Computed values

DFT-r2SCAN predicts that ordered Hf0.5Zr0.5GeO4 in P-42m, No. 111 has a median of the optical transition energies of 8.627 eV.